Computed values

| Crystal | Symmetry | Functional | N(E) within ~0.4 eV of EF [states/eV per atom] |
|---|---|---|---|
| AlAs₂B₆P₅ | Cm | GFN1-xTB (tight binding) | 0.163 |